Calculated properties

compound; space group; system; functional; remark; result
Ti2NbPt; Ama2; -; r2SCAN; -; universal anisotropy index A^U 0.21
CrRh3Pt12; P4/mmm; -; r2SCAN + spin-orbit coupling; -; spin magnetisation 0.09 T
BaAg2S2; P-3m1; -; GW (G0W0 from r2SCAN); -; calculated band gap Eg 2.20 eV
Ca6LaZn2; C2/m; -; r2SCAN; -; "unsigned quadrupole coupling constant (QCC) of Zn 4.80 MHz; highest NQR transition frequency for Zn 1.39 MHz"
Mn3PdO8; R-3m; -; r2SCAN + spin-orbit coupling; -; "orbital moment μL of Mn for spins parallel to the c axis -0.015 μB; m_orb(Mn) for M ∥ a -0.011 μB"
Rb4OsO4; I4/m; 189Os Mössbauer resonance; r2SCAN; -; "quadrupole coupling eQV_zz at the Os site 21.31 mm/s; zz component of the Os electric-field-gradient tensor in its principal axis system 29.9 ×10²¹ V/m²; osmium electric field gradient (EFG) asymmetry parameter 0.00"
C8H11FeO5; P2_1/m; -; r2SCAN + spin-orbit coupling; -; "Fe orbital magnetic moment (spin quantization axis along [0.24 0 1]) 0.016 μB; Fe orbital magnetic moment (spin quantization axis along [1 0 0.08]) 0.014 μB"
YScPtAu; P4mm; 197Au Mössbauer resonance; r2SCAN; -; "Mössbauer quadrupole splitting of gold -0.50 mm/s; zz component of the Au electric-field-gradient tensor in its principal axis system -4.74 ×10²¹ V/m²; gold electric field gradient (EFG) asymmetry parameter 0.00"
double perovskite Ba2YBiO6; Fm-3m; hole carriers; HSE06 + spin-orbit coupling; -; "Seebeck coefficient α for a doping density of 1e+18/cm³ at 600 K 832 μV/K; Seebeck coefficient α for a doping density of 1e+19/cm³ at 600 K 634 μV/K; Seebeck coefficient α for a doping density of 1e+20/cm³ at 600 K 435 μV/K; Seebeck coefficient α for a doping density of 1e+21/cm³ at 600 K 240 μV/K"
ZnSe(001)–NbN interface; -; -; r2SCAN; -; interface energy per unit area 0.91 J/m^2
Ga2AsSb(110)–Mo interface; -; -; r2SCAN with HSE06 band edges; "this method failed a lab check: a barrier's change between two contacts on one III–V crystal; this method failed a lab check: a barrier's change between two nitrides or other such compounds on Si or Ge"; "n-type Schottky barrier height 0.06 eV; p-type Schottky barrier height 0.36 eV"
coulsonite (FeV2O4); -; -; HSE06+D3; D3 may have made this false; formation energy -2.46 eV per atom
Ba3SrIr2O9; P-3m1; -; r2SCAN; -; "unsigned quadrupole coupling constant (QCC) of Ir 74.9 MHz; highest NQR transition frequency for Ir 37.4 MHz"
CsUS2; P6_3/mmc; -; r2SCAN+rVV10; -; formation energy -1.77 eV per atom
SrZnAsF; P4/nmm; Co on Zn's site; r2SCAN with HSE06 band edges; -; "zero-phonon line for hole capture in charge state -1 0.89 eV; classical energy barrier for hole capture by multiphonon emission at charge -1 0.31 eV; emission maximum assuming radiative hole capture by a center of charge -1 0.60 eV"
TiFeAl5; P4/mmm; -; r2SCAN + spin-orbit coupling; -; "MAE/V -0.15 MJ/m³; MAE -0.10 meV per magnetic atom"
zinc-blende Ge0.5Si0.5; F-43m; lanthanum on the silicon site; HSE06; further charges may be stable; "charge-state transition level (+/0) referenced to the VBM 0.43 eV; charge-state transition level (+/0) under the CBM 0.67 eV; charge-state transition level (0/-) referenced to the VBM 0.49 eV; charge-state transition level (0/-) under the CBM 0.61 eV"
Ni4CuZn2; Immm; -; r2SCAN + spin-orbit coupling; -; "MAE/V 0.23 MJ/m³; MAE 0.058 meV per magnetic atom; μ₀H_a 2.5 T; magnetic hardness parameter √(K/(μ₀M_s²)) 2.29; theoretical (BH)_max 11 kJ/m³"
SrIn2O4; Pnma; Mg on In's site, site 4c at 0.07 0.25 0.39, in the growth that favours it most; r2SCAN with HSE06 band edges; -; defect formation energy at mid-gap 0.96 eV
Ca2VWO6; I4/m; -; r2SCAN+U shifted to the HSE06 gap; -; "refractive index n (λ → ∞) 2.58; high-frequency dielectric constant ε∞ 6.70; index of refraction at 589 nm 3.79; long-wavelength birefringence 0.358; optical anisotropy Δn (589 nm) 2.767; threshold energy for direct absorption of 1 per micrometer 1.32 eV"
Gd3Mg3PtGe2; P-62m; -; r2SCAN; -; "zz component of the Pt electric-field-gradient tensor in its principal axis system 10.6 ×10²¹ V/m²; platinum electric field gradient (EFG) asymmetry parameter 0.17"
ordered In0.875Ga0.125P; F-43m; indium interstitial; r2SCAN+rVV10 with HSE06 band edges; further charges may be stable; "charge-state transition level (3+/2+) referenced to the VBM 0.25 eV; charge-state transition level (3+/2+) under the CBM 1.15 eV; charge-state transition level (2+/+) referenced to the VBM 0.50 eV; charge-state transition level (2+/+) under the CBM 0.90 eV; charge-state transition level (+/0) referenced to the VBM 1.40 eV; charge-state transition level (+/0) under the CBM 0.01 eV"
Sc2IrGa2; P4/mbm; 193Ir Mössbauer resonance; r2SCAN; -; "Mössbauer quadrupole splitting of iridium 5.97 mm/s; zz component of the Ir electric-field-gradient tensor in its principal axis system 38.7 ×10²¹ V/m²; iridium electric field gradient (EFG) asymmetry parameter 0.00"
Mg2TaN3; C2/m; oxygen on the nitrogen site, site 8j at 0.25 0.17 0.27, in the growth that favours it most; r2SCAN with HSE06 band edges; further charges may be stable; defect formation energy at mid-gap -0.38 eV
Mg4RhPtSi2; P-6m2; -; r2SCAN; -; "zz component of the Pt electric-field-gradient tensor in its principal axis system 16.6 ×10²¹ V/m²; platinum electric field gradient (EFG) asymmetry parameter 0.00"
alpha-NaFeO2-type SrHfN2; -; nitrogen interstitial; r2SCAN with HSE06 band edges; further charges may be stable; "charge-state transition level (3+/2+) referenced to the VBM 0.11 eV; charge-state transition level (+/-) under the CBM 0.34 eV"
Fe2NiPt; Pmmm; -; r2SCAN; -; "zz component of the Pt electric-field-gradient tensor in its principal axis system 11.0 ×10²¹ V/m²; platinum electric field gradient (EFG) asymmetry parameter 0.94"
Ba4Ti3O10; Fmm2; K on Ba's site, site 8c at 0 0.2 0.0, in the growth that favours it most; r2SCAN with HSE06 band edges; -; defect formation energy at mid-gap 0.03 eV
α-tellurium dioxide; -; copper at an interstitial site; r2SCAN with HSE06 band edges; -; emission maximum assuming radiative hole capture by a center of charge -1 2.06 eV
Ba4CuZn; P4/mmm; -; r2SCAN+rVV10; -; "zz component of the Cu electric-field-gradient tensor in its principal axis system 0.73 ×10²¹ V/m²; unsigned quadrupole coupling constant (QCC) of Cu 3.86 MHz; highest NQR transition frequency for Cu 1.93 MHz; zz component of the Zn electric-field-gradient tensor in its principal axis system 1.00 ×10²¹ V/m²; unsigned quadrupole coupling constant (QCC) of Zn 2.95 MHz; highest NQR transition frequency for Zn 0.885 MHz"
HfO2; P42/nmc; N on O's site, in the growth that favours it most; r2SCAN with HSE06 band edges; further charges may be stable; "E_f(q = +3, EF = E_VBM) -4.20 eV; E_f(q = +2, EF = E_VBM) -2.15 eV; E_f(q = +1, EF = E_VBM) -0.25 eV; E_f(q = 0, EF = E_VBM) 2.63 eV; E_f(q = -1, EF = E_VBM) 4.37 eV"
Sr2AuN; Cmcm; hole carriers; r2SCAN + spin-orbit coupling; The undoped crystal's own electrons and holes change the coefficient by 10 μV/K or more up to 10²⁰ per cm³ at 300 K, up to 10²⁰ at 600 K and up to 10²¹ at 900 K, and the second set's often at heavier doping and lower temperature too. Those values, of which some even have their sign reversed, hang on the gap, and on giving electrons and holes the same relaxation time. r2SCAN can close a real gap; Seebeck coefficient α for a doping density of 1e+21/cm³ at 300 K 18 μV/K